V₂SnPtS₈ (space group P3m1) by LDA => magnetic moment per atom 0.17 Bohr magnetons per atom
Ni₂SiO₄ (space group Fd3̄m), under biaxial strain of +3% in the (111) plane by LDA+U => magnetic moment per atom 0.57 Bohr magnetons per atom
MnNiO₂ (space group Cmmm), pressurized to 12 GPa by r2SCAN => magnetic moment per atom 1.22 Bohr magnetons per atom
B2 TiCo (space group Pm-3m), +6.75% shear strain between [001] and [110] by LDA => magnetic moment per atom 0.00 Bohr magnetons per atom
Mg₂YFe₂ (space group I4/mmm) by HSE06 => magnetic moment per atom 1.03 Bohr magnetons per atom
Sr₂PtCo₃ (space group R3̄m) by SCAN+rVV10 => magnetic moment per atom 0.74 Bohr magnetons per atom
MnPtCu₂ (space group I4/mmm), +4.5% [110] uniaxial strain by MGGAC => magnetic moment per atom 1.11 Bohr magnetons per atom
SrMoF₆ (space group I4/m), -1% [110] uniaxial strain by HSE06 => magnetic moment per atom 0.25 Bohr magnetons per atom
EuLaPt₂Zn₂ (space group P3̄m1) by HSE06 => magnetic moment per atom 1.23 Bohr magnetons per atom
TaFeNiAl (space group F-43m), on the lattice of TaFeIrAl by PBEsol => magnetic moment per atom 0.36 Bohr magnetons per atom
OsAlO₄ (space group P2₁/c) by HSEsol => magnetic moment per atom 0.17 Bohr magnetons per atom
VSTe (space group P3m1) by r2SCAN+rVV10 => magnetic moment per atom 0.45 Bohr magnetons per atom
ZnCrO₃ (space group R3̄) by HSE06 => magnetic moment per atom 0.40 Bohr magnetons per atom
Ti₂Cu₅Pd (space group I4/mmm) by WC => magnetic moment per atom 0.18 Bohr magnetons per atom
FeCo₃Ga₄ (space group P4/mmm) by rVV10 (remark: doubtful) => magnetic moment per atom 0.23 Bohr magnetons per atom
CrGeSTe (space group R3̄m) by PBEsol => magnetic moment per atom 1.00 Bohr magnetons per atom
Co3RuGeSi3 (space group R3) by r2SCAN+rVV10 => magnetic moment per atom 0.15 Bohr magnetons per atom
CaRuO4 (space group I41/a), +1% biaxial strain in the (001) plane, other dimensions held by PBEsol => magnetic moment per atom 0.00 Bohr magnetons per atom
Ru₂Co₂Ni (space group P2/m) by rVV10 => magnetic moment per atom 0.70 Bohr magnetons per atom
LaGd₃Y₄Bi₄ (space group C2/m) by HSE06 => magnetic moment per atom 2.21 Bohr magnetons per atom
TaV₂Pd₉ (space group P3̄m1) by HSE06 => magnetic moment per atom 0.34 Bohr magnetons per atom
Y₂FeNi (space group P4/mmm) by PBEsol => magnetic moment per atom 0.30 Bohr magnetons per atom
CeAu₂Mg (space group Fm3̄m) by PBEsol+SOC => magnetic moment per atom 0.12 Bohr magnetons per atom
MnSe (space group Pmc2₁), keeping the MnS lattice by PBEsol => magnetic moment per atom 0.01 Bohr magnetons per atom
Nb₂Co₃Ni₃ (space group C222) by r2SCAN => magnetic moment per atom 0.35 Bohr magnetons per atom
TiNbO₄ (space group I4̄m2), +1% [001] uniaxial strain by PBEsol => magnetic moment per atom 0.10 Bohr magnetons per atom
MnTe (space group Cmc2₁) by LDA (VWN) => magnetic moment per atom 0.00 Bohr magnetons per atom
LiRuCl₆ (space group R3̄) by PBEsol (remark: not the ground state) => magnetic moment per atom 0.35 Bohr magnetons per atom
Ru₃Mo₃N₄ (space group P4mm) by vdW-DF-cx => magnetic moment per atom 0.05 Bohr magnetons per atom
Ti₂Cu₃Ga (space group P4/mmm) by rVV10 => magnetic moment per atom 0.16 Bohr magnetons per atom
LuScTi4Co6 (space group I4/mmm) by r2SCAN => magnetic moment per atom 0.35 Bohr magnetons per atom
MgMnAu₃Sn (space group R3m) by r2SCAN (remark: not the ground state) => magnetic moment per atom 0.75 Bohr magnetons per atom